First-principles data

methylated a-SiO₂ slab modeling SiOCH, bearing 2.8 Si-CH₃ groups and 1.4 OH groups per nm², reaction O-H* + Ir(MeCp)(chd) → O-Ir(MeCp)(chd·H)* (Ir(MeCp)(chd) = (1,3-cyclohexadiene)(methylcyclopentadienyl)iridium) at a full inhibitor layer of (dimethylamino)trimethylsilane (bound by SiMe3(NMe2) + H* → SiC3H9* + C2H7N; 0.7 per nm²), 1.45 nm² cell, gas at 10 Pa by transition-state theory on r²SCAN+rVV10 (remark: not checked against measurements; one patch of a glass that a learned potential made; the product can fall back, so it assumes a further step that takes 1 s; the slab may have a lower form; with estimated vibrations) → log10 of the site-normalized net reaction rate in s⁻¹ at 150 °C, with competing channels neglected -18.9, log10 of the site-normalized net reaction rate in s⁻¹ at 250 °C, with competing channels neglected -16.7, log10 of the site-normalized net reaction rate in s⁻¹ at 350 °C, with competing channels neglected -16.5